According to r2SCAN, Co1 Ge1 Pt6 (space group Fmmm) has a resistivity times mean free path along worst axis of 22.6 ×10⁻¹⁶ Ω m².

According to r2SCAN, Al2 Ga2 Sr1 (space group I4/mmm) has a resistivity times mean free path along worst axis of 41.3 ×10⁻¹⁶ Ω m².